Calculated properties

the tin oxide SnO [Pmn21, #31] was studied in HSEsol, where its calculated direct gap E_g,dir equals 2.701 eV. Measurements on SnO (P4/nmm) find a smallest direct gap of 2.27 eV.